Calculated properties

Calculations on Zr2Ta3Ge4 (zirconium tantalum germanide) (P2_1/c, #14) with GGA-PBEsol yield a bulk modulus B0 of 177 GPa.
Calculations on Sr4PSbI2 (P2/m, #10) with GGA-PBEsol yield a bulk modulus B0 of 28 GPa.
With MACE-MPA-0 (machine-learned potential), we obtain for In2SnTeO8 (Cmmm) a bulk modulus B0 of 149 GPa.
With PET-OMAD-S+D3(BJ) (machine-learned potential), we obtain for CsSnBiI5Br (Cc) a bulk modulus B0 of 17 GPa.